Simulation summary

crystal	space group	method	result
Ga2In	Cmmm	r²SCAN	In 5s orbital occupancy per atom 1.2; occupied In 5s band center relative to the Fermi level -4.55 eV; In 5p orbital occupancy per atom 1.6; occupied In 5p band center relative to the Fermi level -4.17 eV; Ga 4s orbital occupancy per atom 1.3; occupied Ga 4s band center relative to the Fermi level -5.15 eV
Mo5Ti	C2/m	r²SCAN	Ti 3d orbital occupancy per atom 2.8; occupied Ti 3d band center relative to the Fermi level -1.80 eV; Mo 4d orbital occupancy per atom 5.2; occupied Mo 4d band center relative to the Fermi level -2.52 eV